Computed values

Task: estimate the r²SCAN result for an Al2O13Si2Ti3(11-22) slab (P312).
Answer: γ_surf 1.2 J/m^2

Q: What does r2SCAN+rVV10 give for the (12-30) surface of Hf3Te4 (P63/m) (remark: perhaps lowered by a distortion)?
A: The γ_surf is 0.9 J/m^2.